Computed values

| formula | case | functional | remark | result |
|---|---|---|---|---|
| AlCl3 on amorphous SiO2 with 4.1 OH/nm² | molecularly adsorbed at 0.69 per nm² | RPA@PBEsol//r2SCAN+rVV10 | not checked against measurements; one small patch, and a learned potential made the glass; counts from the monomer, though the vapour can be largely dimers; the surface is metastable, as it has a lower form | adsorption energy, negative when adsorption is favourable -1.62 eV |
| low-density amorphous structure of InGaZnO4 at 4.75 grams per cubic centimetre | O atom (bonded to 1 In, 1 Ga and 1 Zn at 1.81 to 2.09 Å), no defects, quench #2 | LAK on r2SCAN geometries | such values missed their lab check; a learned potential made the glass | C_Q (e²qQ/h) of ¹⁷O 5.25 MHz |
| amorphous indium gallium zinc oxide with an atomic ratio of In:Ga:Zn = 2:1:1 | O atom (bonded to 2 Ga and 2 Zn; 3.32 Å from the defect) at interstitial H (charge -1; as H on metal; nearest metals Ga at 1.7 Å, Ga at 1.7 Å, Ga at 2.8 Å, Ga at 3.1 Å and Zn at 3.3 Å) | LAK on r2SCAN geometries | such values missed their lab check; a learned potential made the glass; usually not the lowest form at this charge | C_Q (e²qQ/h) of ¹⁷O -3.06 MHz |
| Mo(110) with one threefold-site O atom per two top-layer Mo atoms (2×1 periodicity) | C atom (in C5MoO5; bonded to O and Mo; one of 3 alike) of reacted Mo(CO)6 (split into C5MoO5 (on Mo and O) and CO (on Mo)), surface concentration Γ = 0.89 nm⁻² | r2SCAN on r2SCAN+rVV10 geometries | other products may be lower | Q_Bader of C (ground state) 0.95 e; q_Bader(C) with the core hole (hole charge included) 0.30 e; ΔN_Bader of the adsorbate (core-hole state minus ground state, overestimates charge transfer) 0.95; max–min spread in initial-state C 1s chemical shifts among like atoms 0.37 eV |
| zinc-blende SiGe | P_Ge-Vac_Si pair, an ordered alloy, charge 0, spin 1/2, about Cs symmetry, nucleus: Ge with 4 Si at 2.40 to 2.41 Å, 3.99 Å from the atom with the most spin, mean of 2 alike | DD-PBE0 on HSE06 geometries | - | N↑ − N↓ in the atom's Voronoi cell 0.036 electrons |
| N_O defect in a-In-Ga-O (In/Ga = 2/1) | charge -1, as a nitride ion, with N bonded to Ga at 1.89 Å, Ga at 1.92 Å, Ga at 1.95 Å, In at 2.24 Å | r²SCAN | a learned potential made the glass | ω_max of the defect (harmonic, host fixed) 726 cm^-1; Bader charge q_Bader of that N -1.61 e |
| clean Cu(111) | reaction Ru(tmm)(CO)3 → Ru(CO)3* + tmm* (Ru(tmm)(CO)3 = tricarbonyl(trimethylenemethane)ruthenium) at a full inhibitor layer of hexanethiol (bound by HexSH → C6H13S* + ½ H2; 6.1 per nm²), supercell area 1.48 nm², p_gas = 10 Pa | transition-state theory on optB88-vdW//r2SCAN+rVV10 | not checked against measurements; from a constrained structure, not a true saddle; the inhibitors move aside, over an unknown barrier; with estimated vibrations | Arrhenius activation energy of the surface reaction starting from the adsorbed state at 250 °C 8.12 eV; log k (base 10, k in s⁻¹) for the surface reaction from the adsorbed state at 250 °C -64.9; lg of the reactive collision probability at the surface at 250 °C -80.0 |
| mono-H-terminated Si(111), one H per top-layer Si | etch step (*Si)SiHF2 + HF(g) + H2O(g) → *SiH + H2O(g) + SiHF3(g) (HF breaking the last Si-Si back bond, with H2O as the proton's relay), surface area of 1.15 nm² per cell | r2SCAN+rVV10 | this method missed its lab check on barriers | activation energy from the adsorbed state 1.00 eV; transition-state energy relative to the separated reactants 0.15 eV; Ea,rev (from the adsorbed products) 1.93 eV |